Computed values

diffusion of the pair of substitutional Ni and a vacancy on Ti sites along the (131) twin boundary in C54 TiSi2, with a the shortest axis and c the longest / DFT-PBEsol (remark: not checked against measurements) / segregation energy from the same defect in bulk TiSi2 (negative if bound) -1.38 eV